First-principles data

crystal; case; method; shortest non-bonded adsorbate I to surface F distance [angstrom]; maximum adsorption-induced I–Ti bond length change [angstrom]
TiI₄ adsorbed on the fluorinated α-Al₂O₃(0001) surface with a bridging F density of 15.3 nm⁻²; intact molecule, surface coverage 0.73 nm^-2; r2SCAN+rVV10; 3.56; 0.002